r2SCAN+U run on Ba3ScU2O9 (space group Cm, no. 8) finished: conduction-band density-of-states effective mass = 5.3 mₑ, CB effective density of states at 300 K = 3e+20 per cm³, energy separation to the next conduction band of the same spin = 0.02 eV, separation between the spin-up and spin-down conduction band minima = 0.21 eV, effective mass of a hole (m*_h) = 32 mₑ, hole DOS mass m_dh = 13 mₑ
GW (G₀W₀@r2SCAN) run on CaGe2O5 (space group Pbam) finished: computed E_g^dir = 5.72 eV, Z factor at the valence band edge = 0.79, Z(CBM) = 0.84, computed E_gap with SO coupling = 5.72 eV, computed minimum direct band gap with spin-orbit coupling = 5.72 eV